Computed values

* CaYPtCu [Amm2]: r²SCAN enthalpy of formation -0.71 eV/atom
* LaTiOSe<sub>2</sub> [C2/m]: r²SCAN enthalpy of formation -2.44 eV/atom
* Ag1 Br5 Mn1 Tl2 [Cmc2$_{1}$]: r2SCAN+U+rVV10 enthalpy of formation -0.93 eV/atom
* SrAg<sub>2</sub>Zn [Cmcm]: r²SCAN enthalpy of formation -0.24 eV/atom
* Zr3Ti3CoAs2 [P-62m]: r²SCAN enthalpy of formation -0.81 eV/atom
* Y3Ru2 [P63/m]: r²SCAN enthalpy of formation -0.25 eV/atom
* B-type gadolinium disilicate: r²SCAN enthalpy of formation -3.44 eV/atom
* Cs<sub>2</sub>CuP [Cmcm]: r2SCAN+rVV10 enthalpy of formation -0.42 eV/atom
* CaErInCl<sub>6</sub> [P-31c]: r2SCAN+rVV10 enthalpy of formation -2.34 eV/atom
* SrRhF5 [P21/c]: r²SCAN enthalpy of formation -2.87 eV/atom
* SrBiFeO<sub>4</sub> [P2<sub>1</sub>/m]: r2SCAN+U enthalpy of formation -1.94 eV/atom
* Sr<sub>3</sub>Cu<sub>2</sub>In<sub>3</sub> [C2/m]: r²SCAN enthalpy of formation -0.38 eV/atom
* ScH<sub>2</sub>Br<sub>3</sub> [P6<sub>3</sub>/mmc]: r2SCAN+rVV10 enthalpy of formation -1.25 eV/atom
* BaLaAgTe<sub>2</sub>S [Cmcm]: r2SCAN+rVV10 enthalpy of formation -1.70 eV/atom
* CdCrO<sub>4</sub> (cadmium(II) chromate) [C2/m]: r²SCAN enthalpy of formation -1.70 eV/atom
* HoIrIn [P-62m]: r²SCAN enthalpy of formation -0.83 eV/atom
* D023 titanium trialuminide [I4/mmm]: r²SCAN enthalpy of formation -0.44 eV/atom; vs measured: TiAl3 (DO22, I4/mmm): formation enthalpy -146.4 kJ/mol, or -0.3793 eV/atom (298 K)
* Sc<sub>3</sub>Rh<sub>5</sub>Pd<sub>2</sub>P<sub>2</sub> [I4/mmm]: r²SCAN enthalpy of formation -0.99 eV/atom
* C<sub>6</sub>H<sub>6</sub>IKO<sub>4</sub>S [P2<sub>1</sub>/c]: r2SCAN+rVV10 enthalpy of formation -0.58 eV/atom
* YV2Al20 [Fd-3m]: r²SCAN enthalpy of formation -0.21 eV/atom
* LaPdAuSi<sub>2</sub> [I-4m2]: r²SCAN enthalpy of formation -0.84 eV/atom
* RbNaYF5 [C2/c]: r²SCAN enthalpy of formation -3.67 eV/atom
* CuAu6Al3 [P21/m]: r²SCAN enthalpy of formation -0.24 eV/atom
* MgNi<sub>2</sub>SbO<sub>6</sub> [R3]: r2SCAN+U enthalpy of formation -1.70 eV/atom